Hf-substituted anatase TiO2 (3 Hf on Ti sites per 8 formula units), one SQS supercell relaxed to zero stress, P2 symmetry by HSE06 on r2SCAN+rVV10 geometries (remark: not checked against measurements) -> computed electronic band gap 3.82 eV
a-InGaZnO (In:Ga:Zn = 5:1:6), Zn atom (bonded to 4 O at 1.93 to 2.09 Å), defect-free, melt-quenched sample 3 by r²SCAN (remark: such values missed their lab check; a learned potential made the glass) -> nuclear quadrupole coupling constant C_Q of ⁶⁷Zn -17.2 MHz, quadrupolar asymmetry parameter ηQ 0.47
O-vacancy defect in a-In-Ga-Zn-O of metal composition In:Ga:Zn = 3:1:2 (atomic) by HISS (remark: a learned potential made the glass; leaves out levels buried in the valence band; some of its traps are shallow in r2SCAN, and may ionise in a larger cell) -> σ of the occupied KS defect level over sites, charge 0 0.50 eV
the gas-phase reaction Ca(NEt2)2 → CaH(NEt2) + EtN=CHMe by ωB97M(2)//PBE0-D3(BJ) (remark: not checked against measurements) -> 298 K reaction enthalpy 157.4 kJ/mol
the reaction Ta((CH3)3CN)(N(CH3)2)* → Ta((CH3)3CN)* + N(CH3)2* on Al-terminated Al3Ta(110) by RPBE//rev-vdW-DF2 (remark: this method puts whole depositions too far uphill) -> energy change of the surface reaction, each species adsorbed on its own 0.55 eV
aqueous [PtCl(OH)3(H2O)2], octahedral, singlet by B3LYP-D4/C-PCM with no outer waters -> maximum harmonic vibrational wavenumber 3756 1/cm
bare Ru(0001), reaction C4H7O* + H2O → butanal + OH* at a full inhibitor layer of butanal (bound by butanal → C4H7O* + ½ H2; 3.8 per nm²), 1.57 nm² cell, gas at 10 Pa by transition-state theory on r2SCAN+rVV10 (remark: this method missed its lab check on layers' densities and losses; includes a rearrangement of the surface; the loss may only thin the layer) -> log10 of the net turnover frequency in s⁻¹ at 150 °C, neglecting competing reactions -1.6, log10 of the net turnover frequency in s⁻¹ at 250 °C, neglecting competing reactions -0.1, log10 of the net turnover frequency in s⁻¹ at 350 °C, neglecting competing reactions 0.5, log10 of the net turnover frequency in s⁻¹ at 450 °C, neglecting competing reactions 0.6
heavily Nb-doped ZnO (P6₃mc) at a doping level of 8.8×10²⁰ cm⁻³ (2.08% of Zn replaced), periodic array of neutral dopants, at the undoped r2SCAN lattice, site symmetry m, no spin-orbit coupling by r²SCAN (remark: the same calculation in HSE06 missed its lab check; another form is close in energy, and other methods may prefer it) -> c-axis optical effective mass of the undoped host at the same electron density in the rigid-band approximation 0.509 m0, conductivity effective mass perpendicular to c (pristine host, rigid-band model, same electron density) 0.530 m0
low-density amorphous InGaZnO4 (5.53 g/cm³), In atom (neighbours O at 2.15, 2.20, 2.23, 2.24 and 2.27 Å; H at 1.93 Å; nearest metal In at 3.15 Å; 1.93 Å from the defect) at interstitial H (charge -1; as H on metal; nearest metals In at 1.9 Å, In at 2.0 Å, In at 3.6 Å, In at 3.7 Å and In at 3.7 Å) by HSE06 ΔSCF on r2SCAN geometries (remark: not checked against measurements; a learned potential made the glass; usually not the lowest form at this charge; without the cell's charged background, about 0.2 eV higher per unit of positive charge) -> In 3d core-level binding energy shift relative to the In average in the defect-free film -0.24 eV
amorphous Ga-Zn-O with Ga:Zn = 1:2, O atom (neighbours Ga at 1.81 Å (which has 4 O), Zn at 1.93 Å (4 O), Zn at 1.95 Å (4 O); 3.37 Å from the defect) at an O vacancy holding one H (charge -1; as H on metal; the missing O was bonded to 2 Ga and 1 Zn; nearest metals Zn at 1.6 Å, Ga at 1.8 Å, Zn at 3.0 Å, Ga at 3.2 Å and Zn at 3.3 Å) by LAK on r2SCAN geometries (remark: such values missed their lab check; a learned potential made the glass; metals trap two of the electrons, and in HSE06 such forms are almost never as stable as charge +1) -> ¹⁷O quadrupolar coupling constant C_Q 5.32 MHz, quadrupolar asymmetry parameter ηQ 0.18
atomic F adsorbed on bare bixbyite In2O3(111), 0.56/nm² coverage by r2SCAN+rVV10 -> deformation energy of the substrate 1.55 eV, adsorbate-surface interaction energy relative to the deformed fragments -4.47 eV, change in nonlocal dispersion energy on adsorption -0.09 eV, change in zero-point energy upon adsorption 0.04 eV, top harmonic vibrational wavenumber of the adsorbate 341 1/cm
the reaction CoCp(CO)2* → Co(cyclo[CCHCHCHCH])(CO)2* + H* on Si-terminated CoSi2(111) precovered with 1.3 Co(Cp) per nm², 1.49 nm² cell by RPBE//rev-vdW-DF2 (remark: this method puts whole depositions too far uphill; an adsorbed state may be short-lived) -> energy change of the surface reaction, each species adsorbed on its own 0.01 eV